First-principles data

crystal, symmetry, functional, remark, electron effective mass [electron masses]
orthorhombic LaAuOS, Cmme, MS0, doubtful, 0.31
rhombohedral Rb3Ag3Sb2, R-3m, r²SCAN+SOC, -, 0.34
tetragonal La2Mn2O3S2, I4/mmm, TASK, -, 0.78
cubic Ca4H3F5, P-43m, MS2, doubtful, 1.69
monoclinic MgZn2CdTe4, Pm, WC, -, 0.09
Cu2GaAlO4, Pmma, DFT-PBEsol, -, 0.54
monoclinic Ca5As5P3, Cm, DFT-PBEsol, -, 0.43
monoclinic La2YCu3O6, C2/m, DFT (LDA), doubtful, 0.63
triclinic ZnTlAlSeTe3, P1, HSE12, -, 0.34
cubic HfPtSi, F-43m, DFT-PBEsol, -, 1.05
monoclinic Zn2As3Br, C2/c, DFT (LDA), -, 0.26
rhombohedral CaZn3O4, R-3m, DFT (r2SCAN), -, 0.27
orthorhombic RaMg2SeS2, Immm, DFT-PBEsol, -, 0.40
ScIn2Ga2N5, Imm2, hybrid DFT (HSE06), -, 0.19
monoclinic K3Al2GaSb3H3, Cm, DFT (LDA), doubtful, 0.12
CaGeTe2, P4/mmm, DFT (r2SCAN), -, 0.09